perovskite BaTiO3 with 2 Bi for Ba and 2 Sc for Ti in 8 formula units, one quasi-random cell, stress-free, space group Cm, pseudocubic axes a ≤ b ≤ c; PBEsol (remark: the same calculation in PBEsol on the r2SCAN+rVV10 structure missed its lab check); optical permittivity along a 5.84; optical permittivity along b 5.84; optical permittivity along c 5.42
aqueous cleavage of the Si-H bond of Si(OH)-H on an edge of a ten-atom cage cut from silicon and capped with H, as on a (100) face (a cluster model of silicon) by HF2⁻ with NH4⁺, 3 extra explicit H2O, [preassociated etchant] = 1 M, associative alternative to the lowest-energy path found; ωB97M-V/SMD//B3LYP-D4 (remark: this method missed its lab check; rough, as a constrained structure stands in for a saddle); Gibbs energy barrier at 25 °C (largest rise from the reactants or any minimum reached first) 99.4 kJ/mol